DFT results

Formula, Symmetry, Functional, Remark, Result
tetragonal MnPd4Zn5 intermetallic, P4/mmm, r2SCAN, -, Fermi-level density of states 0.35 per eV per atom
hexagonal MgAgZn intermetallic, P-6m2, r2SCAN, -, Ag-4d N(E_F) per eV per Ag atom 0.035; Zn-3d N(E_F) per eV per Zn atom 0.003
monoclinic Rb2AsF6Br, C2/m, HSE06, -, calculated E_g (direct) 4.46 eV; bandgap calculated with spin–orbit coupling (SOC) 4.29 eV
SrMgZn2In2, P-3m1, r2SCAN, "metallic, and in good metals electrons carry most of the heat", Pugh's ratio B/G 3.08; P-wave velocity V_P 3.50 km s⁻¹; shear wave velocity 1.67 km s⁻¹; average speed of sound 1.88 km s⁻¹; T_Debye 194 K; glass limit of κ_lat 0.46 W/m·K
Ag2(PF6)F2, P-3m1, r2SCAN, -, average silver spin moment with its induced spin polarisation included 0.49 μB
triclinic LiC5H3O2N4·2H2O, P1, GW (G0W0@r²SCAN), -, calculated VBM–CBM gap 5.78 eV
tetragonal Ba2ScPd7P3 (barium scandium palladium phosphide), I-4m2, r2SCAN, -, imaginary part of the interband dielectric function at 3 eV 9.8; imaginary part of the interband dielectric function at 5 eV 6.0
Co-åkermanite (CoCa2Si2O7), -, r²SCAN+U, -, average cobalt spin moment with its induced spin polarisation included 3 μB